| compound | space group | method | atomic volume [Å³/atom] |
|---|---|---|---|
| NiPtGeSi | P2_1/m, no. 11 | DFT-PBE | 14.6 |
| NbLaPb2S6 | Pmm2, no. 25 | MACE-MPA-0 (machine-learned potential) | 30.6 |
| In4AsP3 | P-43m | GFN1-xTB (tight binding) | 26.9 |
| Mo5W2 | C2/m, no. 12 | DFT-PBEsol | 15.4 |